{"compound": "dissociative electron attachment to gas-phase MoBr2(CO)3 yielding Br⁻ and MoBr(CO)3", "method": "PBE0-D3(BJ)//ωB97X-D3(BJ)", "remark": "not checked against measurements; a ground state's spin is unsure", "thermochemical threshold energy at 0 K [eV]": -0.68}
{"compound": "reaction SiHI2* → SiHI* + I* on Si-terminated ZrSi2(021) (axes c < a < b)", "method": "r2SCAN+rVV10//rev-vdW-DF2", "remark": "the same calculation in rev-vdW-DF2 missed its lab check", "activation barrier from the adsorbed reactant [eV]": 0.07}
{"compound": "cubic IrAl", "space_group": "#221", "system": "O at a vacancy trap on the Ir sublattice, 4 Al and 1 Ir around the oxygen atom", "method": "DFT-r2SCAN", "remark": "the real crystal is probably full of vacancies, unlike this ideal one", "Bader charge of O [e]": -1.60, "Bader volume of O [Å³]": 11.0}
{"compound": "hydroxylated monoclinic HfO2(-111), with 2.3 terminal OH and 2.3 bridging OH per nm²", "system": "surface O atom (bonded to Hf, and to Si of the adsorbate; accepting an H bond from O; level with the adsorbate-free surface's top heavy atom) beside the adsorbed product of the step O-H* + SiCl4 → O-SiCl3* + HCl, coverage 0.76 per nm²", "method": "r2SCAN ΔSCF on r2SCAN+rVV10 geometries", "remark": "its lab check passed, but had no case like this; the product may have lower forms", "core-level O 1s binding energy (from the vacuum level of the adsorbate-free surface, calibrated to one measured line) [eV]": 535.35, "core-level O 1s binding-energy shift (relative to the substrate's own line) [eV]": 0.14, "initial-state part of the O 1s shift (relative to the substrate's own line) [eV]": -0.44, "final-state (screening) part of the O 1s shift (relative to the substrate's own line) [eV]": 0.58}
{"compound": "cubic (zinc blende) AlN with 2.08% cation substitution by Mg and 2.08% anion substitution by O", "system": "cell and ions relaxed to zero stress, single Al47MgN47O SQS cell", "method": "DFT (LDA)", "remark": "not checked against measurements", "energy relative to the wurtzite phase [meV per formula unit]": 46.8}
{"compound": "single C-for-Ni substitution 1.4 Å under the terminating Al plane of NiAl(100)", "system": "C does not stay on-site when relaxed", "method": "rev-vdW-DF2", "remark": "this method missed its lab check on pure metals; the clean slab may be magnetic", "substitution energy (C taken from gaseous CH4 minus 2 H2, Ni returned to ferromagnetic solid Ni) [eV]": 1.99}
{"compound": "F-decorated O vacancy near the interface of amorphous Al2O3 on amorphous InGaZn4O7", "system": "1.0 angstroms inside the InGaZn4O7 (amorphous) from interface 1", "method": "HISS", "remark": "one site in one model; a lower structure may be missing; not checked against measurements", "passivation reaction energy (negative if exothermic) exchanging atoms with F2 molecules (Fermi level at mid-gap of amorphous InGaZn4O7) [eV]": -3.73, "passivation reaction energy (negative if exothermic) from HF, releasing 1/2 H2 (Fermi level at mid-gap of amorphous InGaZn4O7) [eV]": -0.69}
{"compound": "bare Mo(110) slab", "system": "reaction MoCl5 → MoCl4* + Cl* at a full inhibitor layer of trimethoxy(phenyl)silane (bound by SiPh(OMe)3 → SiC9H13O3* + ½ H2; 1.3 per nm²), less one molecule per cell,, 1.54 nm² slab cell, gas phase at 10 Pa", "method": "transition-state theory on rev-vdW-DF2//r2SCAN+rVV10", "remark": "not checked against measurements; an upper limit; other bonds change too; the adsorbed precursor is ionized, so this holds only at about one per cell; with estimated vibrations", "log10 of the net rate per site in s⁻¹, ignoring competing reactions (250 °C)": 4.1, "log10 of the net rate per site in s⁻¹, ignoring competing reactions (400 °C)": 4.1, "log10 of the net rate per site in s⁻¹, ignoring competing reactions (550 °C)": 4.0}